| Formula | Space group | System | Functional | Remark | Result |
|---|---|---|---|---|---|
| gas-phase reaction Ru(dmbd)(CO)3 → Ru(CO)3 + dmbd | - | dmbd: 2,3-dimethylbutadiene | ωB97M-V//PBE0-D3(BJ) | not checked against measurements | reaction enthalpy at 298 K 279.1 kJ/mol |
| Cu on W's site in amorphous W36Si14N50 | - | mean over sites | PBEsol on r²SCAN geometries | not checked against measurements; a learned potential made the glass; the glass settled further at some sites | substitution energy (against bulk Cu and bulk W) 0.45 eV |
| surface reaction CH3CH2CH2CH2_ads → CH3CH2CH2CH_ads + H_ads on NiSi(010) terminated by both Ni and Si atoms (axis convention b < a < c) | - | - | rev-vdW-DF2 | not checked against measurements | reaction energy (each species adsorbed separately) -0.03 eV |
| amorphous Al2O3 with 7.2 OH per nm² | - | reaction Mo(C6H6)2 → Mo(C6H6)* + C6H6 at a full inhibitor layer of (dimethylamino)trimethylsilane (bound by SiMe3(NMe2) + H* → SiC3H9* + C2H7N; 2.7 per nm²), less one molecule per cell,, 1.11 nm² cell | r²SCAN+rVV10 | not checked against measurements; from a constrained structure, not a true saddle; one patch of a glass that a learned potential made; the slab has a lower form; the true top may be higher | activation barrier (from the adsorbed state) 1.44 eV |
| SiTi | Pnma, orthorhombic | N bound to the Si vacancy, N coordinated by 5 Ti | RPBE on rescaled r²SCAN geometries | not checked against measurements | binding energy of interstitial N to the vacancy (positive if they attract, without zero-point energy) 2.38 eV; binding energy of interstitial N to the vacancy (positive if they attract, with zero-point energy from r2SCAN) 2.38 eV |
| CCHCHCO(a) → CHCHC(a) + CO(a) on the nickel (111) surface | - | - | RPBE//rev-vdW-DF2 | - | activation barrier from the adsorbed reactant 0.53 eV |
| NH at the S site of a free-standing CdI2-type (1T) SnS2 monolayer | - | - | DFT-HSE06 | such sites, shapes and spins missed their lab check | net spin moment (charge +2) 0.0 μB; net spin moment (charge 0) 0.0 μB |
| gas-phase reaction Ta(SiCl3)Cl4 → TaCl4 + SiCl3 | - | - | r²SCAN-D4//PBE0-D3(BJ) | not checked against measurements | bond dissociation enthalpy at 298 K 177.0 kJ/mol |
| OH-covered a-SiO2 with 4.1 OH nm⁻² | - | reaction O-H* + SiHMe(OEt)2 → O-SiHMe(OEt)* + EtOH (first ligand exchange), slab model with a 1.45 nm² lateral cell | transition-state theory on HSE06-D3(BJ)//r²SCAN+rVV10 | r2SCAN+rVV10 missed its lab check on barriers; one patch of a glass that a learned potential made | log10 of the rate constant of crossing the barrier in s⁻¹ (from the adsorbed state, 100 °C) -3.9; log10 of the rate constant of crossing the barrier in s⁻¹ (from the adsorbed state, 200 °C) -0.3; log10 of the rate constant of crossing the barrier in s⁻¹ (from the adsorbed state, 300 °C) 1.9; log10 of the rate constant of crossing the barrier in s⁻¹ (from the adsorbed state, 400 °C) 3.5 |
| non-crystalline InGaZnO4 | - | O atom (bonded to 1 Ga and 2 Zn; 3.00 Å from the defect) at interstitial H (charge -1; as H on metal; nearest metals Ga at 1.6 Å, Zn at 2.0 Å, Ga at 2.8 Å, In at 3.0 Å and Ga at 3.3 Å) | HSE06 on r²SCAN geometries | such values missed their lab check; a learned potential made the glass; usually not the lowest form at this charge; includes a lasting rearrangement of the glass | quadrupole coupling C_Q of ¹⁷O 4.76 MHz |
| gaseous MoF3Cl3⁻ | - | doublet, anion of: trichlorotrifluoromolybdenum | ωB97X-D3(BJ) | - | zero-point energy 0.287 eV; lowest harmonic wavenumber 88 cm-1; highest harmonic wavenumber 687 cm-1 |
| HfSi | Pnma, orthorhombic | (210) surface plane, outer planes as cut: Si2/Si2/Hf2/Hf2 at depths of 0.0/1.7/1.9/2.4 Å, axes: 6.9 × 3.8 × 5.2 Å | rev-vdW-DF2 | not checked against measurements | work function 5.07 eV |
| the aqueous cleavage of the Ge-H bond of GeH(SiH3)(OH)-H (a cluster model of SiGe) by OH⁻ | - | 3 further explicit waters, etchant at 1 mol/L, associative path | ωB97M-V/C-PCM//B3LYP-D4 | this method missed its lab check; the change with temperature is unreliable; rough, as its top isn't a saddle; ωB97M-V's barriers for Ge and SiGe are far above those from measured etch rates | log10 of the Eyring rate per bond in s⁻¹ (80 °C, 1 mol/L of etchant) -2.2 |
| gas-phase reaction SnF4 + H2S → SnF3(SH) + HF | - | - | PBE0-D3(BJ) | not checked against measurements | reaction enthalpy at 298 K -34.5 kJ/mol; reaction entropy at 298 K and 1 bar 17 J/(mol K) |
| HfSiO4 | I41/amd | vacancy of Hf, charge -1, spin 1/2, about C1 symmetry, nucleus: Hf with 8 O at 2.10 to 2.26 Å, 4.55 Å from the atom with the most spin | r²SCAN on HSE06 geometries | this charge is never the stable one; the isotropic part lacks core polarization | isotropic ¹⁷⁷Hf hyperfine coupling a -1.15 MHz; axial ¹⁷⁷Hf hyperfine coupling b (A∥ = a + 2b) 0.11 MHz |
| aqueous-phase Si–N bond breaking by NH3 in silicon nitride modeled by the Si(OH)3-NHSiH3 cluster | - | microsolvated by 3 extra waters, 1 mol/L etchant, associative route | ωB97M-V/SMD//B3LYP-D4 | this method missed its lab check | Gibbs energy of the third intermediate relative to the separated reactants (adduct, 25 °C) 48.4 kJ/mol; Gibbs energy of the fourth transition state relative to the separated reactants (Si-N breaks, 25 °C) 69.1 kJ/mol; Gibbs energy of the product complex relative to the separated reactants (25 °C) 35.1 kJ/mol |